Simulation summary

orthorhombic Ag1 F2 H1 I2 K2 in C222_1 was studied in r2SCAN+rVV10, where its computed band gap equals 3.14 eV.
Within r2SCAN, triclinic Nb1 O16 Pb1 Sc3 Ti4 in P-1 is found to have a computed band gap of 2.86 eV.
tetragonal Ba3 Ge1 O5 in I4/mcm was studied in HSE06, where its computed band gap equals 4.55 eV.
tetragonal Ga1 K1 Te2 in I4/mcm was studied in DD-r2SCANH with spin-orbit coupling, where its computed band gap equals 1.50 eV.
triclinic Ag8 C31 N24 S1 in P1 was studied in r2SCAN+D4, where its computed band gap equals 1.80 eV.
Within GW (G0W0@r2SCAN), rhombohedral B2 Mg1 N2 in R-3m is found to have a computed band gap of 3.70 eV.
rhombohedral Ag6 Lu1 S12 Sb4 Sc1 in R3 was studied in r2SCAN+rVV10, where its computed band gap equals 1.42 eV.
tetragonal Cd2 S1 Te1 in P-4m2 was studied in HSE06, where its computed band gap equals 1.35 eV.
Within DD-RSH-CAM, monoclinic Al1 Dy2 O6 Sc1 in P2_1/c (remark: 4f levels left out) is found to have a computed band gap of 7.77 eV.
Within HSE06, tetragonal Ca3 Cd1 O4 in I4/mmm is found to have a computed band gap of 3.29 eV.
monoclinic Be1 Lu2 O6 Si1 in P2_1/c was studied in HSE06, where its computed band gap equals 8.01 eV.
Within r2SCAN, tetragonal Hf1 Nb2 O6 in P4_2/mnm is found to have a computed band gap of 0.32 eV.
triclinic As1 B1 O6 Si1 in P1 was studied in HSE06, where its computed band gap equals 6.23 eV.
Within rev-vdW-DF2, monoclinic As6 H6 N2 Pt3 in P2_1/c is found to have a computed band gap of 0.16 eV.
Within r2SCAN, tetragonal Be2 Cu2 Ga1 Ni1 in I4/mmm is found to have a computed band gap of 0.00 eV.
Within HSE06, cubic Ac2 Mg1 O6 Si1 in Fm-3m is found to have a computed band gap of 5.56 eV.